Relaxed structures from a DFT study of Ge on Al's site at the threading screw (c-type) dislocation in AlN (P63mc)

They can include metastable forms and reference structures, such as a clean host or a free molecule. Learned potentials proposed many of the starting structures, and made any amorphous part.

The defect in the dipole's cell (Al335GeN336, net moment 1 μB), relaxed in r2SCAN:
672
Lattice="17.0646 -18.8737 2.4891 20.2065 18.8737 -2.4891 0 0 9.9566" pbc="T T T"
N 26.645 11.683 -1.414
N 17.375 11.676 -1.316
N 15.835 14.337 -1.28
N 20.462 11.69 -1.196
N 23.555 11.692 -1.23
N 18.914 14.402 -1.079
Al 14.228 9.894 -1.02
N 22.012 14.401 -1.036
Al 26.67 9.879 -0.873
Al 15.799 7.225 -0.823
Al 25.116 7.187 -0.754
Al 17.352 9.883 -0.759
Al 15.794 12.543 -0.806
N 20.456 17.105 -0.774
Al 23.563 9.885 -0.689
Al 25.121 12.577 -0.67
Al 17.346 4.505 -0.56
Al 18.901 7.189 -0.648
Al 22.01 7.185 -0.626
Al 20.456 9.884 -0.649
Al 18.904 12.581 -0.609
Al 22.012 12.581 -0.565
Al 20.453 4.495 -0.475
Al 23.572 4.487 -0.537
Al 17.346 15.267 -0.483
Al 20.459 15.274 -0.371
Al 22.014 1.806 -0.239
N 34.372 1.809 -0.223
N 4.913 4.509 -0.103
Al 1.803 0.885 0.104
Al 4.899 0.885 0.098
N 31.196 1.841 0.123
N 7.979 4.62 0.098
Al 14.113 -0.921 0.196
Al 26.553 -0.923 0.212
Al 35.96 0.882 0.16
N 9.334 2.08 0.176
N 32.84 4.521 0.232
Al 7.941 0.93 0.254
Al 32.787 0.907 0.319
N 9.598 7.215 0.4
Al 15.765 -3.578 0.491
Al 25.064 -3.592 0.499
Al 6.454 3.599 0.485
N 11.156 9.908 0.542
N 11.066 -4.5 0.603
Al 29.639 -1.488 0.62
N 11.158 4.511 0.587
N 29.766 -4.496 0.676
Al 11.063 1.503 0.673
N 29.711 4.509 0.68
Al 12.664 -3.526 0.824
Al 7.979 6.355 0.807
N 12.708 7.213 0.759
Al 26.594 -6.346 0.877
Al 28.053 -3.761 0.885
Al 31.317 3.555 0.933
Al 9.448 3.777 0.884
N 28.185 7.193 0.876
N 14.256 9.913 0.883
N 12.872 1.967 1.036
N 26.632 9.878 1.026
N 7.98 -4.485 1.061
N 31.452 -1.924 1.104
N 26.606 4.496 1.099
N 14.279 4.559 1.095
N 15.815 7.217 1.077
N 25.079 7.189 1.142
N 17.361 9.902 1.14
N 15.807 12.609 1.088
Al 11.131 -6.285 1.182
N 9.564 -1.734 1.229
N 28.16 1.772 1.185
Al 11.117 6.311 1.166
N 23.542 9.895 1.211
N 25.093 12.596 1.232
Al 9.572 -8.99 1.321
Al 29.735 -6.286 1.271
N 17.343 4.476 1.339
Al 29.777 6.286 1.284
N 18.9 7.183 1.252
N 21.994 7.182 1.276
Al 12.671 9.006 1.318
N 20.452 9.892 1.251
N 18.91 12.604 1.29
N 22.001 12.6 1.335
N 4.905 -4.476 1.354
N 20.44 4.472 1.427
N 23.539 4.471 1.366
N 17.366 15.311 1.409
Al 9.566 -3.617 1.516
N 6.432 -1.774 1.535
N 25.071 1.763 1.539
Al 28.196 3.626 1.54
Al 28.221 8.98 1.467
Al 14.221 11.7 1.484
N 20.458 15.302 1.528
Al 8.018 -6.3 1.555
Al 31.325 -3.634 1.645
N 15.766 1.751 1.575
Al 12.702 3.686 1.557
Al 14.234 6.349 1.574
Al 26.658 6.298 1.628
Al 15.785 9.011 1.625
N 3.354 -1.77 1.681
N 34.399 -1.754 1.673
N 18.876 1.77 1.661
N 21.983 1.768 1.663
Al 25.105 8.981 1.716
Al 26.654 11.65 1.669
Al 17.333 6.298 1.811
Al 18.895 8.987 1.802
Al 22.003 8.985 1.834
Al 17.343 11.689 1.76
Al 23.558 11.68 1.848
Al 15.781 14.392 1.765
Al 6.471 -3.609 1.923
Al 15.77 3.609 1.911
Al 25.108 3.603 1.937
Al 20.445 6.29 1.907
Al 23.554 6.288 1.851
Al 20.452 11.682 1.88
N 17.296 -0.928 1.984
N 20.413 -0.923 1.968
N 23.508 -0.931 1.991
N 1.797 0.925 2.005
N 4.902 0.932 2.004
Al 18.897 14.378 1.999
Al 22.009 14.376 2.041
Al 3.363 -3.601 2.087
N 14.09 -0.974 2.116
N 26.524 -0.961 2.103
N 7.947 0.945 2.119
Al 29.436 0.863 2.061
N 35.948 0.931 2.055
Al 18.882 3.601 2.068
Al 21.994 3.599 2.076
Al 7.883 -0.883 2.229
Al 10.669 -0.71 2.208
Al 14.134 0.949 2.184
Al 26.569 0.903 2.202
N 32.76 0.953 2.234
N 18.866 -14.376 2.342
N 18.866 -3.61 2.252
N 21.978 -3.613 2.265
Al 32.757 -0.958 2.294
Al 4.896 -0.91 2.346
N 29.434 -0.891 2.3
Al 17.313 0.912 2.329
Al 23.529 0.911 2.335
Al 20.455 17.069 2.296
N 15.745 -14.375 2.441
N 20.426 -6.295 2.433
N 15.749 -3.616 2.386
N 25.085 -3.623 2.407
Al 1.804 -0.909 2.392
Al 35.959 -0.908 2.399
Al 20.427 0.911 2.356
N 10.975 1.007 2.438
N 6.473 3.625 2.39
N 17.314 -11.688 2.521
N 20.424 -11.679 2.488
N 18.871 -8.989 2.52
N 17.316 -6.298 2.49
N 23.541 -6.303 2.526
N 23.522 -11.643 2.605
N 15.766 -8.999 2.636
N 21.978 -8.978 2.55
N 14.203 -11.672 2.702
N 25.1 -8.989 2.73
N 14.207 -6.337 2.692
N 12.635 -3.679 2.73
Al 15.736 -1.766 2.724
Al 18.86 -1.78 2.656
Al 21.959 -1.781 2.666
Al 3.352 1.783 2.685
N 9.552 3.703 2.743
N 8.024 6.332 2.707
N 26.65 -6.308 2.777
N 28.169 -3.651 2.755
Al 25.013 -1.792 2.784
Al 6.435 1.789 2.78
Al 34.389 1.762 2.821
N 31.3 3.697 2.828
Al 17.316 -15.295 2.891
Al 20.42 -15.294 2.864
N 12.643 -8.99 2.891
Al 20.42 -4.478 2.905
Al 18.874 -12.597 3.04
N 11.078 -11.675 3.003
Al 17.323 -4.478 2.963
Al 23.517 -4.486 2.985
Ge 28.082 -1.789 3.032
Al 9.491 1.857 3.048
Al 4.906 4.487 2.972
Al 14.21 -15.295 3.068
Al 15.772 -12.596 3.146
Al 21.969 -12.584 3.083
Al 17.331 -9.899 3.148
Al 20.424 -9.887 3.108
Al 18.877 -7.184 3.068
Al 21.971 -7.177 3.092
N 11.084 -6.301 3.083
N 11.158 6.286 3.067
Al 23.513 -9.866 3.221
N 9.533 -8.988 3.22
Al 15.788 -7.204 3.195
N 29.779 -6.24 3.175
Al 14.24 -4.537 3.176
Al 7.975 4.528 3.229
N 29.735 6.301 3.184
N 12.709 8.982 3.218
Al 14.23 -9.888 3.332
Al 25.069 -7.191 3.269
Al 26.583 -4.506 3.265
Al 12.723 -1.957 3.316
Al 32.896 4.54 3.282
Al 12.673 -12.579 3.394
N 9.424 -3.722 3.385
Al 31.377 1.97 3.416
N 28.068 3.724 3.421
N 28.191 8.989 3.366
N 14.264 11.685 3.38
Al 26.634 -9.868 3.472
Al 12.678 -7.201 3.48
N 7.957 -6.329 3.456
N 12.669 3.53 3.454
N 14.248 6.279 3.469
N 26.607 6.328 3.53
Al 9.564 7.2 3.471
N 15.807 8.983 3.523
Al 11.122 -9.895 3.628
Al 28.188 -7.17 3.581
N 31.323 -3.458 3.57
N 25.082 8.993 3.617
Al 11.123 9.898 3.621
N 26.637 11.67 3.569
N 15.856 14.367 3.648
Al 11.1 -4.514 3.669
N 29.631 1.393 3.744
Al 11.073 4.504 3.685
Al 29.745 4.502 3.749
N 17.347 6.272 3.71
N 18.908 8.974 3.701
N 22 8.981 3.736
N 17.376 11.675 3.655
N 23.553 11.697 3.748
Al 9.567 -7.209 3.84
Al 29.738 -4.457 3.778
N 6.43 -3.575 3.832
N 10.962 -1.367 3.802
N 15.784 3.566 3.802
N 25.069 3.571 3.847
N 20.445 6.272 3.807
N 23.535 6.274 3.753
Al 12.662 7.197 3.849
N 20.463 11.687 3.781
Al 28.215 7.199 3.947
N 18.925 14.391 3.9
N 22.019 14.401 3.942
N 3.344 -3.572 3.986
N 18.883 3.574 3.966
N 21.98 3.571 3.975
Al 14.225 9.89 3.962
N 7.904 -0.865 4.076
N 14.124 0.869 4.099
N 26.554 0.858 4.058
Al 14.197 4.492 4.148
Al 26.663 9.874 4.109
Al 7.969 -4.595 4.177
Al 9.287 -2.054 4.208
N 4.884 -0.875 4.245
N 32.824 -0.853 4.226
N 17.306 0.879 4.222
N 23.516 0.875 4.234
Al 27.971 2.032 4.208
Al 26.612 4.579 4.219
Al 15.776 7.194 4.154
Al 25.092 7.212 4.227
Al 17.345 9.877 4.215
Al 15.803 12.56 4.15
N 20.489 17.103 4.197
N 1.8 -0.877 4.29
N 35.97 -0.87 4.29
N 20.423 0.881 4.255
Al 12.459 1.769 4.255
Al 18.888 7.185 4.328
Al 20.451 9.882 4.328
Al 23.555 9.893 4.29
Al 25.121 12.58 4.309
Al 4.905 -4.504 4.432
Al 17.314 4.495 4.415
Al 23.542 4.496 4.445
Al 21.997 7.189 4.354
Al 18.906 12.572 4.37
Al 22.012 12.582 4.414
Al 20.434 4.495 4.503
Al 17.367 15.258 4.492
N 15.803 -1.823 4.619
N 18.887 -1.81 4.555
N 21.994 -1.811 4.567
Al 31.279 -1.772 4.585
N 3.379 1.81 4.586
Al 15.706 1.805 4.595
Al 20.47 15.272 4.604
Al 6.435 -1.807 4.672
N 25.11 -1.81 4.679
Al 34.398 -1.801 4.696
N 6.517 1.811 4.681
Al 18.861 1.808 4.731
Al 21.978 1.807 4.744
Al 25.079 1.802 4.659
N 34.44 1.824 4.721
N 17.312 -15.262 4.791
N 20.426 -15.261 4.764
N 20.438 -4.498 4.805
Al 3.352 -1.808 4.765
N 18.876 -12.579 4.94
N 17.329 -4.506 4.862
N 23.559 -4.502 4.887
N 28.219 -1.87 4.86
N 9.697 1.861 4.905
N 4.937 4.5 4.875
N 14.194 -15.262 4.964
N 15.761 -12.577 5.046
N 21.986 -12.568 4.984
N 17.328 -9.897 5.048
N 20.434 -9.883 5.009
N 18.882 -7.195 4.969
N 21.993 -7.186 4.993
Al 20.436 -0.882 5.048
N 23.542 -9.871 5.12
N 15.787 -7.227 5.093
N 14.265 -4.614 5.071
N 12.912 -2.074 5.149
Al 17.344 -0.88 5.057
Al 23.538 -0.876 5.082
Al 1.821 0.886 5.082
Al 4.935 0.882 5.087
Al 35.994 0.886 5.133
N 8.056 4.519 5.119
Al 17.309 -17.092 5.198
N 14.211 -9.877 5.23
N 25.109 -7.199 5.166
N 26.678 -4.519 5.151
Al 14.305 -0.925 5.223
Al 26.695 -0.895 5.177
Al 8.129 0.925 5.184
N 32.894 4.599 5.181
N 12.655 -12.536 5.286
Al 18.886 -3.577 5.332
Al 21.987 -3.578 5.342
Al 32.938 0.932 5.339
N 31.519 2.046 5.254
Al 18.872 -14.395 5.419
N 26.67 -9.88 5.37
N 12.649 -7.205 5.382
N 9.609 7.199 5.369
Al 15.769 -14.397 5.519
N 11.091 -9.887 5.528
N 28.239 -7.19 5.477
Al 20.431 -6.276 5.512
Al 15.79 -3.594 5.452
Al 25.089 -3.577 5.497
Al 6.477 3.582 5.479
N 11.155 9.886 5.52
Al 17.331 -11.698 5.599
Al 20.424 -11.687 5.566
Al 18.881 -8.986 5.597
Al 21.974 -8.975 5.631
Al 17.338 -6.286 5.564
Al 23.533 -6.278 5.608
N 11.088 -4.503 5.568
N 11.178 4.506 5.578
Al 23.512 -11.667 5.692
Al 15.795 -9.002 5.716
N 9.538 -7.2 5.741
N 29.821 -4.479 5.663
Al 11.185 -1.496 5.652
Al 29.812 1.31 5.696
N 29.727 4.509 5.652
N 12.704 7.195 5.746
Al 14.236 -11.673 5.777
Al 25.079 -8.984 5.808
Al 14.267 -6.348 5.785
Al 28.181 -3.542 5.84
Al 9.579 3.533 5.804
Al 8.017 6.297 5.778
N 28.184 7.207 5.848
Al 26.635 -6.293 5.852
Al 12.799 -3.771 5.859
N 14.26 9.885 5.861
Al 12.678 -8.995 5.968
N 9.376 -1.959 6.02
N 28.026 1.915 6.028
Al 31.413 3.736 5.966
N 14.267 4.489 6.031
N 26.643 9.9 6.008
Al 11.122 -11.681 6.088
Al 11.129 -6.302 6.147
N 7.968 -4.551 6.081
N 26.615 4.535 6.121
N 15.81 7.19 6.05
N 25.08 7.204 6.127
N 17.372 9.87 6.114
N 15.853 12.532 6.05
N 12.683 1.741 6.196
Al 11.113 6.288 6.156
Al 29.774 6.3 6.249
N 18.905 7.174 6.229
N 20.458 9.887 6.23
N 23.546 9.901 6.19
N 25.106 12.607 6.208
Al 9.573 -8.994 6.297
Al 29.736 -6.272 6.26
N 4.906 -4.47 6.332
N 17.344 4.477 6.318
N 23.545 4.467 6.345
N 21.998 7.18 6.255
Al 12.673 8.99 6.296
N 18.922 12.589 6.271
N 22.011 12.601 6.314
N 20.447 4.47 6.405
Al 28.227 8.993 6.445
Al 14.237 11.672 6.449
N 17.386 15.286 6.4
Al 9.545 -3.679 6.541
N 31.484 -1.805 6.45
N 15.815 1.778 6.499
Al 12.68 3.622 6.486
Al 14.229 6.302 6.528
N 20.476 15.3 6.503
Al 8.012 -6.341 6.557
Al 31.35 -3.662 6.647
N 34.505 -1.782 6.595
N 6.483 -1.745 6.568
N 25.115 1.735 6.56
N 18.894 1.771 6.633
N 22.001 1.764 6.646
Al 28.203 3.644 6.571
Al 26.661 6.325 6.626
Al 15.787 8.988 6.598
Al 26.678 11.684 6.647
N 3.376 -1.766 6.666
Al 25.112 8.997 6.698
Al 17.368 11.647 6.739
Al 17.336 6.295 6.789
Al 23.56 6.288 6.83
Al 18.904 8.974 6.781
Al 22.01 8.984 6.813
Al 23.57 11.687 6.826
Al 15.855 14.267 6.773
Al 6.479 -3.604 6.902
N 20.445 -0.924 6.948
Al 15.777 3.612 6.888
Al 25.12 3.594 6.915
Al 20.45 6.287 6.886
Al 20.465 11.677 6.86
N 17.343 -0.928 6.962
N 23.563 -0.935 6.976
N 1.822 0.926 6.984
N 4.945 0.933 6.982
N 35.983 0.928 7.039
Al 18.889 3.601 7.042
Al 18.923 14.366 6.976
Al 22.026 14.376 7.019
N 17.328 -17.061 7.098
Al 3.37 -3.599 7.069
N 26.772 -1 7.088
N 14.301 -0.937 7.087
N 8.153 0.98 7.104
Al 22.003 3.596 7.057
N 18.883 -3.611 7.232
N 21.994 -3.615 7.241
Al 8.116 -0.943 7.174
Al 30.282 -0.609 7.208
Al 11.571 0.725 7.178
Al 14.361 0.89 7.196
Al 26.74 0.925 7.172
N 32.909 0.927 7.208
N 18.88 -14.376 7.32
Al 4.938 -0.907 7.328
Al 33.055 -0.904 7.317
Al 17.351 0.913 7.303
Al 20.447 0.91 7.335
Al 23.563 0.908 7.32
Al 20.487 17.064 7.283
N 15.765 -14.366 7.42
N 20.434 -6.298 7.412
N 15.773 -3.619 7.358
N 25.111 -3.626 7.39
N 11.276 -0.991 7.41
Al 1.83 -0.908 7.371
Al 36.02 -0.912 7.382
N 6.494 3.621 7.375
N 17.323 -11.684 7.5
N 20.435 -11.683 7.467
N 18.878 -8.991 7.498
N 21.987 -8.987 7.53
N 17.326 -6.301 7.466
N 23.547 -6.303 7.507
N 23.545 -11.675 7.588
N 15.774 -8.991 7.615
Al 18.891 -1.781 7.638
Al 21.994 -1.783 7.643
N 14.221 -11.647 7.677
N 25.102 -9.001 7.705
N 14.223 -6.324 7.685
N 26.656 -6.338 7.741
N 12.694 -3.694 7.718
N 28.227 -3.691 7.736
Al 15.81 -1.783 7.745
Al 25.122 -1.774 7.717
N 29.809 1.094 7.67
Al 3.378 1.784 7.66
Al 6.506 1.771 7.715
N 9.608 3.685 7.71
N 8.036 6.341 7.67
Al 20.435 -15.295 7.841
Al 34.44 1.783 7.833
N 31.338 3.7 7.839
Al 17.33 -15.292 7.869
N 12.646 -8.98 7.868
Al 17.337 -4.484 7.938
Al 20.433 -4.479 7.883
Al 14.228 -15.277 8.031
Al 18.882 -12.597 8.018
N 11.088 -11.662 7.99
Al 18.884 -7.186 8.047
N 11.088 -6.276 8.048
Al 23.533 -4.481 7.967
Al 12.754 -1.848 8.02
Al 4.917 4.48 7.954
Al 15.781 -12.588 8.122
Al 21.98 -12.595 8.064
Al 17.336 -9.896 8.128
Al 20.429 -9.89 8.087
Al 21.978 -7.182 8.07
N 11.161 6.306 8.058
Al 23.523 -9.887 8.197
N 9.538 -8.969 8.199
Al 15.799 -7.199 8.182
Al 25.073 -7.202 8.24
N 29.78 -6.302 8.16
Al 14.269 -4.521 8.203
Al 26.62 -4.532 8.199
Al 31.35 1.874 8.195
Al 8.003 4.541 8.158
N 29.738 6.292 8.15
N 12.71 8.991 8.196
Al 14.238 -9.873 8.312
Al 28.17 -1.945 8.267
Al 9.519 1.963 8.298
Al 32.918 4.528 8.298
N 28.194 8.982 8.345
Al 12.702 -12.536 8.378
Al 26.633 -9.887 8.447
N 9.577 -3.52 8.439
N 12.821 3.729 8.356
N 14.288 6.334 8.43
N 14.263 11.683 8.352
Al 12.682 -7.19 8.454
N 7.997 -6.27 8.452
N 31.451 -3.771 8.498
N 28.207 3.545 8.469
N 26.644 6.278 8.52
Al 9.565 7.202 8.454
N 15.818 9 8.499
Al 11.124 -9.88 8.609
Al 28.183 -7.195 8.561
Al 11.144 4.517 8.644
N 25.095 8.981 8.596
Al 11.12 9.891 8.599
Al 11.172 -4.495 8.666
Al 29.764 -4.518 8.736
Al 29.799 4.506 8.743
N 17.36 6.281 8.692
N 23.549 6.266 8.729
N 18.914 8.976 8.683
N 22.005 8.979 8.714
Al 9.584 -7.189 8.831
N 6.462 -3.56 8.793
N 29.924 -1.387 8.763
N 11.281 1.378 8.777
N 15.817 3.58 8.798
N 25.099 3.554 8.807
N 20.455 6.272 8.786
Al 12.678 7.211 8.815
N 18.905 3.574 8.942
Al 28.228 7.189 8.934
N 3.364 -3.571 8.967
N 14.34 0.872 9.044
N 22.001 3.57 8.955
Al 8.05 -4.486 9.135
N 8.124 -0.861 9.089
N 26.735 0.84 9.079
Al 14.278 4.598 9.147
Al 31.594 -2.055 9.236
Al 9.788 -1.765 9.248
N 4.941 -0.873 9.221
N 32.998 -0.88 9.159
N 17.364 0.879 9.203
N 20.452 0.881 9.233
N 23.565 0.875 9.213
Al 28.441 1.748 9.166
Al 12.958 2.059 9.18
Al 26.684 4.486 9.17
N 1.827 -0.879 9.27
N 36.011 -0.881 9.282
Al 4.936 -4.492 9.408
N 18.859 -1.808 9.538
N 21.967 -1.814 9.54
Al 6.542 -1.8 9.588
N 15.724 -1.807 9.647
N 25.045 -1.829 9.61
N 3.352 1.812 9.559
N 6.441 1.828 9.611
Al 15.813 1.812 9.635
Al 25.172 1.794 9.59
N 20.438 -15.261 9.741
Al 3.39 -1.806 9.736
Al 34.465 -1.818 9.733
Al 18.9 1.81 9.717
N 17.323 -15.261 9.769
N 17.303 -4.498 9.841
N 20.421 -4.498 9.783
N 14.211 -15.256 9.935
N 18.877 -12.576 9.918
N 18.87 -7.191 9.948
N 23.532 -4.51 9.866
N 12.542 -1.855 9.877
N 15.764 -12.571 10.023
N 21.988 -12.575 9.964
N 17.32 -9.887 10.028
N 20.429 -9.884 9.987
N 21.98 -7.19 9.97
Al 17.306 -0.878 10.046
Al 20.418 -0.882 10.024
Al 23.508 -0.881 10.042
N 23.534 -9.881 10.094
N 15.762 -7.197 10.078
N 25.081 -7.23 10.14
N 26.59 -4.622 10.094
N 14.185 -4.514 10.094
N 27.925 -2.091 10.088
Al 17.333 -17.089 10.179
N 14.207 -9.872 10.211
N 12.664 -12.544 10.276
N 26.665 -9.883 10.35
Al 18.868 -3.576 10.309
Al 21.97 -3.579 10.32
Al 18.881 -14.394 10.397
N 12.635 -7.195 10.352
Al 15.779 -14.39 10.495
Al 20.426 -11.688 10.544
N 11.09 -9.884 10.507
N 28.221 -7.202 10.465
Al 17.326 -6.277 10.547
Al 20.422 -6.276 10.49
Al 17.331 -11.691 10.578
Al 18.877 -8.983 10.576
Al 21.97 -8.977 10.606
Al 23.52 -6.286 10.581
Al 23.515 -11.672 10.662
Al 15.785 -8.985 10.695
N 9.541 -7.192 10.728
Al 14.24 -11.67 10.762
Al 25.067 -9 10.786
Al 14.226 -6.293 10.757
Al 12.675 -8.985 10.947
Al 11.124 -11.681 11.061
N 17.303 -17.064 12.079
